Calculated properties

Within r2SCAN molecular dynamics, the recoil ejection of GaF from the surface of GaN(10-10) with one F on each top Ga and one H on each top N (single trajectory, recoil energy 11.17 eV, whole GaF group kicked along the outward surface normal, 3 Ga–N bonds to the surface, group's Ga atom 1.60 Å below the topmost atom, 0.99 nm² cell, 0 K) is found to have a sphere-integrated magnetic moment on the GaF fragment after 11.8 fs of 0.00 μB, a sphere-integrated magnetic moment on the GaF fragment after 22.3 fs of 0.00 μB, a sphere-integrated magnetic moment on the GaF fragment after 35.8 fs of 0.00 μB, a sphere-integrated magnetic moment on the GaF fragment after 53.8 fs of 0.00 μB, a sphere-integrated magnetic moment on the GaF fragment after 77.8 fs of 0.20 μB and a sphere-integrated magnetic moment on the GaF fragment after 115.3 fs of 0.23 μB.